According to r²SCAN, AcCuF6 (C2/m) has a magnetic moment per atom of 0.00 Bohr magnetons per atom. According to SCAN, AlNi7 (I4/mmm) (+1.5% biaxial strain in the (100) plane) has a magnetic moment per atom of 0.49 Bohr magnetons per atom. At the LDA level, NiPdPt8 (P4/m) shows a magnetic moment per atom of 0.14 Bohr magnetons per atom. At the r²SCAN level, IrO4Pd (Cmmm) (+2.25% biaxial strain in the (001) plane, other dimensions held) shows a magnetic moment per atom of 0.21 Bohr magnetons per atom. At the r²SCAN level, CrFeTi2 (Fm-3m) (remark: doubtful) shows a magnetic moment per atom of 0.47 Bohr magnetons per atom. At the r²SCAN+rVV10 level, Ni2RhSn (P4/mmm) shows a magnetic moment per atom of 0.25 Bohr magnetons per atom. At the mTASK level, TiCo2Ge (Fm-3m) (+2% biaxial strain in the (110) plane) (remark: doubtful) shows a magnetic moment per atom of 0.50 Bohr magnetons per atom. In experiments on unstrained TiCo2Ge (L2_1, Fm-3m), the saturation moment per atom is 0.485 μB. At the r²SCAN+rVV10 level, AuCo4Lu (F-43m) shows a magnetic moment per atom of 1.07 Bohr magnetons per atom. At the AM05 level, AlGaMn (P42/mmc) shows a magnetic moment per atom of 0.41 Bohr magnetons per atom. At the HSE06 level, Mg5Ti3 (Pmmm) (remark: doubtful: it relaxed to a cell whose proportions differ from the given one's by over 8%) shows a magnetic moment per atom of 0.50 Bohr magnetons per atom. At the HSE06+D3(BJ) level, CoO8Rh3 (R-3m) shows a magnetic moment per atom of 0.33 Bohr magnetons per atom. According to LDA, CrGeS2 (R-3m) (on the lattice of CrSnS2) has a magnetic moment per atom of 0.69 Bohr magnetons per atom. According to LDA, Au2Mn (I4/mmm) (on the lattice of TiAu2) has a magnetic moment per atom of 1.28 Bohr magnetons per atom. In the lab, unstrained Au2Mn (I4/mmm) shows a saturation moment per atom of 1.16 μB (in a saturating field, field-induced ferromagnetic state, above 20 kOe). According to PBEsol, Be3Fe (P4/mmm) (+1.6% uniaxial strain along [110]) (remark: not the ground state) has a magnetic moment per atom of 0.00 Bohr magnetons per atom. At the HISS level, CoGeTi (P63/mmc) (on the lattice of MnCoGe) shows a magnetic moment per atom of 0.50 Bohr magnetons per atom. According to AM05+SOC, Fe2BC (Amm2) has a magnetic moment per atom of 0.97 Bohr magnetons per atom. According to PBEsol+SOC, CdCrF6In (P312) has a magnetic moment per atom of 0.33 Bohr magnetons per atom. According to MS1, L12 Ni3V has a magnetic moment per atom of 0.27 Bohr magnetons per atom. At the LDA level, AlMn (Pm-3m) (+2% biaxial strain in the (111) plane, other dimensions held) shows a magnetic moment per atom of 0.91 Bohr magnetons per atom. At the PBEsol+SOC level, NaBaAgVSe4 (I-4) shows a magnetic moment per atom of 0.13 Bohr magnetons per atom. According to r²SCAN+rVV10, ordered Mg1.5Hg0.5MnS3 (P3m1) (remark: not the ground state) has a magnetic moment per atom of 0.83 Bohr magnetons per atom. According to r²SCAN, NiPSe3 (C2/m) (+3.6% biaxial strain in the (001) plane) (remark: not the ground state) has a magnetic moment per atom of 0.40 Bohr magnetons per atom. At the HSE06 level, F6In2MnZn (Fm-3m) (+1% biaxial strain in the (110) plane) shows a magnetic moment per atom of 0.50 Bohr magnetons per atom. At the SCAN level, hexagonal Mn3Sn (P63/mmc) shows a magnetic moment per atom of 2.82 Bohr magnetons per atom.